First-principles data

In6Al2N7Sb in Cm by RPBE -> calculated electronic band gap 0.00 eV
Ga$_5$In$_3$Se$_7$Te in Cm, (100) in-plane biaxial strain of +2.4%, no out-of-plane cell relaxation by HSE06@PBE -> calculated electronic band gap 0.60 eV
Zr3GeO8 in I-42m, +2.4% biaxial strain in the (001) plane by DFT (LDA) -> calculated electronic band gap 3.74 eV
As$_2$Cl$_2$Na$_3$Sb in Fmm2, at 3 GPa by DFT-r2SCAN -> calculated electronic band gap 0.00 eV
GaSSeTl, ultrathin sheet by PBE+D4 -> calculated electronic band gap 0.41 eV
Ag$_5$I$_2$PS$_4$ in Amm2, biaxial ε$_∥$ = +2%, (001) plane by DFT-PBEsol -> calculated electronic band gap 0.81 eV
Nb$_2$SSe$_3$ in P3m1 by vdW-DF-C09 -> calculated electronic band gap 0.00 eV
ClILiNa in P4/mmm by HSE06@PBE -> calculated electronic band gap 5.25 eV